First-principles data

We ran G0W0@ωB97X-D3(BJ)//ωB97X-D3(BJ) on gaseous GaCl2(OtBu) (name: (tert-butoxo)dichlorogallium) (remark: not checked against measurements) and found that its electron binding energy of occupied level 20, numbered downward from the highest with degenerate levels taken together is 27.8 eV and its electron binding energy of occupied level 21, numbered downward from the highest with degenerate levels taken together is 30.9 eV. When gaseous SnF(hmds) (name: (bis(trimethylsilyl)amido)fluorotin) is calculated with G0W0@ωB97X-D3(BJ)//ωB97X-D3(BJ) (remark: not checked against measurements), the electron binding energy of occupied level 20, numbered downward from the highest with degenerate levels taken together is 22.9 eV, the electron binding energy of occupied level 21, numbered downward from the highest with degenerate levels taken together is 24.8 eV and the electron binding energy of occupied level 22, numbered downward from the highest with degenerate levels taken together is 34.2 eV.